Computed values

* the reaction BF* + H* → HF* + B* on Pt(111): rev-vdW-DF2 (remark: this method missed its lab check; the saddle is only one stage's, and another may be higher; DFT didn't follow the whole path) activation energy relative to the separately adsorbed reactants 2.32 eV